Simulation summary

We ran DFT (r2SCAN) on CoNiMo$_{2}$ (P4/mmm) (on the lattice of Mo2RhCo) and found that its density of states within about 0.2 eV of the Fermi level is 0.814 states/eV per atom, its spin polarisation near the Fermi level is 16.02 %, its shear modulus (Hill average) is 92.30 GPa, its Young's modulus (Hill average) is 236.0 GPa, its elastic constant C11 is 241.1 GPa and its elastic constant C12 is 171.3 GPa.

When Hf$_{3}$Si$_{5}$Ge (C2) (on the lattice of Ti3Si5Ge) is calculated with HSE12, the density of states within about 0.2 eV of the Fermi level is 0.246 states/eV per atom.

We ran DFT-PBEsol on double perovskite MoCoBa$_{2}$O$_{6}$ and found that its density of states within about 0.2 eV of the Fermi level is 0.434 states/eV per atom, its spin polarisation near the Fermi level is -98.94 %, its shear modulus (Hill average) is 66.44 GPa, its Young's modulus (Hill average) is 173.8 GPa, its elastic constant C11 is 208.6 GPa and its elastic constant C12 is 122.5 GPa.

When NbSiSe (P4/nmm) (+0.8% biaxial strain in the (001) plane) is calculated with DFT (LDA), the density of states within about 0.2 eV of the Fermi level is 0.452 states/eV per atom.